First-principles data

WTa2C3 (C2/m, #12) (+2.4% uniaxial strain along [010], other dimensions held) was studied in PBEsol (remark: doubtful), where its E_strain equals 11.37 meV/atom.
WZn6TeN8 (Pm, #6) (-2.4% uniaxial strain along [001]) was studied in PBEsol, where its E_strain equals 4.106 meV/atom and its uniaxial stress σ (positive in tension) equals -4.259 GPa.
Zn2HgCdSe4 (P3m1, #156) (+1% biaxial strain in the (11-20) plane) was studied in MACE-MPA-0 (machine-learned potential), where its E_strain equals 1.333 meV/atom and its half-trace of the in-plane stress tensor (compression negative) equals 0.793 GPa.
Within PBE, Sn2Zn2Ti2Zr (Fmmm, #69) (-1% biaxial strain in the (010) plane) is found to have an E_strain of 3.139 meV/atom and a half-trace of the in-plane stress tensor (compression negative) of -2.526 GPa.
Within PBEsol, FeMnBa2O6 (P4/mmm, #123) (+2% biaxial strain in the (001) plane) (remark: doubtful) is found to have an E_strain of 8.111 meV/atom.
willemite-II Si3N4 (I-43d, #220) (+3% uniaxial strain along [001]) was studied in PBE, where its E_strain equals 6.470 meV/atom and its uniaxial stress σ (positive in tension) equals 7.268 GPa.
Within PBEsol, wurtzite MgTe (P63mc) (+2.4% biaxial strain in the (0001) plane) is found to have an E_strain of 6.749 meV/atom and a half-trace of the in-plane stress tensor (compression negative) of 1.333 GPa.
ZnCdS2 (P3m1, #156) (-1% uniaxial strain along [0001]) was studied in SevenNet-l3i5+D3(BJ) (machine-learned potential), where its E_strain equals 0.607 meV/atom and its uniaxial stress σ (positive in tension) equals -0.863 GPa.
Within MACE-MPA-0 (machine-learned potential), Fe5Co2Pd2Ni (Amm2) (+2% uniaxial strain along [100]) is found to have an E_strain of 1.248 meV/atom and a uniaxial stress σ (positive in tension) of 1.446 GPa.
W6Nb (Fmmm, #69) (-1% uniaxial strain along [100]) was studied in GFN1-xTB (tight binding), where its E_strain equals 1.217 meV/atom and its uniaxial stress σ (positive in tension) equals -2.500 GPa.
TiGeSi (Fdd2) (+0.5% uniaxial strain along [010]) was studied in MACE-MPA-0 (machine-learned potential), where its E_strain equals 0.339 meV/atom and its uniaxial stress σ (positive in tension) equals 1.432 GPa.
K4InTaCl12 (R-3m) (-3% biaxial strain in the (0001) plane) was studied in PET-OMAD-S+D3(BJ) (machine-learned potential), where its E_strain equals 6.276 meV/atom and its half-trace of the in-plane stress tensor (compression negative) equals -1.441 GPa.
MoTiSr2O6 (I4/m, #87) (-4.5% uniaxial strain along [100]) was studied in CHGNet 0.3.0 (machine-learned potential), where its E_strain equals 9.471 meV/atom and its uniaxial stress σ (positive in tension) equals -5.772 GPa.
InKClBr (P4mm, #99) (+2% biaxial strain in the (100) plane) was studied in PBEsol, where its E_strain equals 2.698 meV/atom and its half-trace of the in-plane stress tensor (compression negative) equals 0.947 GPa.
Within PET-OMat-S+D3(BJ) (machine-learned potential), Mo3WS8 (Pmm2, #25) (-1.2% biaxial strain in the (010) plane) is found to have an E_strain of 4.076 meV/atom and a half-trace of the in-plane stress tensor (compression negative) of -3.209 GPa.
Within LDA, SnTiS4 (Imma, #74) (-0.5% uniaxial strain along [001]) is found to have an E_strain of 0.076 meV/atom and a uniaxial stress σ (positive in tension) of -0.244 GPa.
Within MACE-MPA-0+D3(BJ) (machine-learned potential), trigonal Se (-2.25% uniaxial strain along [11-20]) (remark: doubtful: it relaxed to a cell whose proportions differ from the given one's by over 8%) is found to have an E_strain of 0.571 meV/atom and a uniaxial stress σ (positive in tension) of -0.276 GPa.
Within MACE-MPA-0 (machine-learned potential), V2Ti3CN4 (R-3m, #166) (+2.4% uniaxial strain along [11-20], other dimensions held) is found to have an E_strain of 6.163 meV/atom and a uniaxial stress σ (positive in tension) of 8.612 GPa.
Cd3SeTe2 (Cm) (-1% uniaxial strain along [001]) was studied in MACE-MPA-0 (machine-learned potential), where its E_strain equals 0.211 meV/atom and its uniaxial stress σ (positive in tension) equals -0.193 GPa.
Within MACE-MPA-0 (machine-learned potential), Mn3Co3S8 (R-3m) (+2.4% biaxial strain in the (0001) plane, other dimensions held) is found to have an E_strain of 9.717 meV/atom and a half-trace of the in-plane stress tensor (compression negative) of 3.923 GPa.
Within PBE, InCdScO4 (Imma, #74) (+3% uniaxial strain along [100]) is found to have an E_strain of 5.384 meV/atom and a uniaxial stress σ (positive in tension) of 4.221 GPa.
Within PBE, Mo5Nb3N8 (Cm, #8) (-0.8% uniaxial strain along [100]) is found to have an E_strain of 0.922 meV/atom and a uniaxial stress σ (positive in tension) of -3.179 GPa.
HgCdSSe (P3m1, #156) (-0.8% uniaxial strain along [0001]) was studied in MACE-MPA-0 (machine-learned potential), where its E_strain equals 0.344 meV/atom and its uniaxial stress σ (positive in tension) equals -0.477 GPa.
Within PBE, Mg3Al2N4 (C2/c) (-1.5% uniaxial strain along [001]) is found to have an E_strain of 1.227 meV/atom and a uniaxial stress σ (positive in tension) of -2.079 GPa.